DFT results

We ran HSE on Ag at the Ga position (Ag_{Ga}) in ordered Ga0.5Al0.5Sb in P-4m2 (ordered alloy) and found that its minimum Ag–Sb interatomic distance in charge state 0 is 2.67 angstrom, its Ag off-site displacement, q = 0 is 0.01 angstrom, its minimum Ag–Sb interatomic distance in charge state -1 is 2.68 angstrom, its Ag off-site displacement, q = -1 is 0.01 angstrom, its minimum Ag–Sb interatomic distance in charge state -2 is 2.68 angstrom and its Ag off-site displacement, q = -2 is 0.02 angstrom.